Calculated properties

the reaction BC* → B* + C* on Mo(321) by rev-vdW-DF2 (remark: this method missed its lab check; only an estimate, as no saddle converged) → Ea from the adsorbed reactant 0.92 eV
the reaction COH* → OH* + C* on Ru(10-11) by RPBE//rev-vdW-DF2 → Ea from the adsorbed reactant 1.05 eV